Calculated properties

We ran optB86b-vdW on r2SCAN geometries on Rh in solid solution in titanium disilicide (space group Fddd) (chemical potentials bounded by the elemental phases or spontaneous vacancy formation, competing compounds not considered) (remark: the same calculation in r2SCAN missed its lab check; this route is in doubt) and found that its equilibrium activation energy Q for diffusion via Ti vacancies in the Ti-rich limit, measured from its lowest-energy site is 7.99 eV, its Ti-rich equilibrium activation enthalpy of diffusion via V_Si, with its most stable site as the zero of energy is 1.90 eV, its Si-rich equilibrium activation enthalpy of diffusion via V_Ti, with its most stable site as the zero of energy is 5.79 eV and its equilibrium activation energy Q for diffusion via Si vacancies in the Si-rich limit, measured from its lowest-energy site is 4.65 eV. When Ag in solid solution in titanium monocarbide (space group Fm-3m) (chemical potentials bounded by the elemental phases or spontaneous vacancy formation, competing compounds not considered) is calculated with RPBE on r2SCAN geometries (remark: the same calculation in r2SCAN missed its lab check; this route is in doubt), the equilibrium activation energy Q for diffusion via Ti vacancies in the Ti-rich limit, measured from its lowest-energy site is 8.88 eV and the C-rich equilibrium activation enthalpy of diffusion via V_Ti, with its most stable site as the zero of energy is 7.38 eV. When W in solid solution in pentatitanium trisilicide (space group P63/mcm) (chemical potentials bounded by the elemental phases or spontaneous vacancy formation, competing compounds not considered) is calculated with PBEsol on r2SCAN geometries (remark: the same calculation in r2SCAN missed its lab check), the equilibrium activation energy Q for diffusion via Ti vacancies in the Ti-rich limit, measured from its lowest-energy site is 6.06 eV and the Si-rich equilibrium activation enthalpy of diffusion via V_Ti, with its most stable site as the zero of energy is 4.72 eV. When W in solid solution in titanium diboride (space group P6/mmm) (chemical potentials bounded by the elemental phases or spontaneous vacancy formation, competing compounds not considered) is calculated with PBEsol on r2SCAN geometries (remark: the same calculation in r2SCAN missed its lab check; may not be converged with the cell's size; this route is in doubt), the equilibrium activation energy Q for diffusion via Ti vacancies in the Ti-rich limit, measured from its lowest-energy site is 13.00 eV and the B-rich equilibrium activation enthalpy of diffusion via V_Ti, with its most stable site as the zero of energy is 9.61 eV.